First-principles data

monoclinic MoO2(010) on a hexagonal MoTe2(0001) substrate was studied in r²SCAN+rVV10 with HSE06 band edges (remark: this method failed a lab check: a barrier's change between two metals on one substrate), where its electron barrier equals 0.99 eV and its hole barrier equals 0.22 eV.

Within r²SCAN+rVV10 with HSE06 band edges, Al3Sc(111) on top of Al2O3(01−12) (corundum structure) is found to have an electron barrier of 3.38 eV.